DFT results

## monoclinic O2Zr, nearest-neighbor La_Zr–V_O pair, charge +2, spin 1/2, on the O site with 3 Zr at a mean 2.09 Å, about C1 symmetry, nucleus: Zr with 7 O at 2.04 to 2.25 Å, 2.21 Å from the atom with the most spin
DD-PBE0 on HSE06 geometries results
⁹¹Zr quadrupole coupling constant C_Q: 26.5 MHz
net unpaired spin inside the atomic Voronoi polyhedron: -0.012 electrons